r2SCAN run on Pt3Si (Cmcm) finished: density = 16.52 g/cm³, energy above competing phases = 0 meV/atom, cohesive energy = 6.01 eV/atom, states at Fermi level = 0.36 per eV per atom; vs measured: Pt3Si (α, low-temperature, GePt3 type, C2/m): density 17.56 g/cm³
r2SCAN+rVV10 run on monoclinic Mg3YCaLiN4 (Pc, #7) finished: density = 3.52 g/cm³, energy above competing phases = 34 meV/atom, cohesive energy = 4.41 eV/atom